Calculated properties

LDA (VWN) gives MgRh6Pt in C2/m (remark: doubtful: the average over energy may be far from the value at the Fermi level itself, and can even change the other way) a density of states N(E) averaged over approximately EF ± 0.2 eV of 1.194 states/eV per atom.